First-principles data

When one germanium atom incorporated on the titanium sublattice of Ti₅Si₃ at 3.8 Å below the Si/Ti-terminated (0001) face is calculated with rev-vdW-DF2, the h_Ge above the clean-surface top atomic plane is -3.81 Å, the off-site relaxation distance of germanium is 0.04 Å, the d_min(Ge–Ti) is 2.51 Å, the d_min(Ge–Si) is 2.65 Å, the Bader net atomic charge Q(Ge) is -0.41 e and the maximum host-atom displacement is 0.09 Å.